Computed values

Within r2SCAN, an O atom (bonded to 2 In and 1 Ga; 2.76 Å from the defect) at an O vacancy holding one H (charge -1; as H on metal; the missing O was bonded to 1 In, 1 Ga and 1 Zn; nearest metals In at 2.0 Å, Zn at 2.0 Å, Ga at 2.0 Å, Ga at 3.0 Å and Zn at 3.7 Å) in a-InGaZnO4 (low density, 4.75 g/cc) (remark: not checked against measurements; a learned potential made the glass; it may ionize in a larger cell; metals trap two of the electrons, and in HSE06 such forms are almost never as stable as charge +1; without the cell's charged background, about 0.2 eV higher per unit of positive charge; with the core hole its sign may differ) is found to have an initial-state ΔBE(O 1s) vs. the O mean in the defect-free film of -0.42 eV and an initial-state oxygen 1s core-electron binding energy minus that of the same atom without the defect of -0.26 eV.